CsCuAs (C2/m), -1.5% biaxial strain in the (100) plane / DFT-r2SCAN (remark: doubtful: the k-mesh, or the interpolation on it, may be too coarse) / total energy per atom referenced to zero strain: 2.989 meV atom⁻¹ / average in-plane stress (tensile positive): -0.906 GPa